formula & theory & remark & result \\
\hline
BeTe (100) with a MgSiAs2 (001) overlayer, fit 2 & r2SCAN+rVV10 & not checked against measurements & barrier height for holes going from the film to the substrate -0.46 eV; barrier height for electrons going from the substrate to the film -1.05 eV \\
P21/c La2SiO5(10-1) on Pm-3m SrZrO3(110) & r2SCAN+rVV10 with HSE06 band edges & - & barrier height for holes going from the film to the substrate -0.17 eV; barrier height for electrons going from the substrate to the film 1.23 eV \\
junction between In0.6875Ga0.3125As0.5625P0.4375 and InAsP (56.25% P), (001) orientation, at the in-plane lattice constant of InP & HSE06 + SOC & - & barrier height for electrons going from the first layer to the second layer -0.003 eV; barrier height for holes going from the first layer to the second layer 0.015 eV; calculated band gap of the first layer 0.884 eV; calculated band gap of the second layer 0.896 eV \\
NiSi2 (110)/CuGaS2 (110) & r2SCAN+rVV10 & this method failed a lab check: work of separation & work of interfacial separation 1.03 J m⁻² \\
ZrRh3 (100) on a Zn2SnO4 (001) [spinel (100)] substrate & r2SCAN+rVV10 with HSE06 band edges & this method failed a lab check: a barrier's change between two metals on one substrate & Schottky barrier height for electrons -0.07 eV; Schottky barrier height for holes 2.88 eV \\
amorphous Al2O3–crystalline CrW interface & r²SCAN & a learned potential made the glass; this method failed its lab check & EWF 4.077 eV \\
P41212 SiO2(100) on Fm-3m CaSe(100) & r2SCAN+rVV10 with HSE06 band edges & - & barrier height for holes going from the film to the substrate -3.88 eV; barrier height for electrons going from the substrate to the film 0.83 eV \\
TaC (100)/Ge4As2Te7 (0001) & r2SCAN+rVV10 & this method failed a lab check: work of separation & work of interfacial separation 0.72 J m⁻² \\
PtGe on CdS(000-1) & r²SCAN & - & specific interfacial energy 0.89 J m⁻² \\
1L-InSe contacted by Td-WTe2 & r2SCAN+rVV10 & - & W_ad (unrelaxed) 0.243 J m⁻²; interlayer spacing at the contact 3.316 angstrom; contact work function 4.579 eV; VL shift on addition of the two-dimensional layer 0.080 eV \\
ZrSiO4 (110)/MoN (11-20) & r2SCAN+rVV10 & this method missed its lab check & static dielectric constant κ of the film's parent bulk crystal perpendicular to the interface 12.5; electronic contribution to the film material's bulk dielectric constant along the normal 3.83 \\
ZrPtGe (001) on a BAs (111)B substrate & r2SCAN+rVV10 with HSE06 band edges & this method failed a lab check: a barrier's change between two metals on one substrate & Schottky barrier height for electrons 1.64 eV; Schottky barrier height for holes 0.11 eV \\